tetragonal Sc$_4$Ac$_2$O$_8$IBr (#139) / r²SCAN / hole eff. mass (directional harmonic avg.): 1.565 mₑ
tetragonal AlNi$_8$ (#139) / PBEsol+SOC / magnetization M: 0.3 Bohr magnetons per atom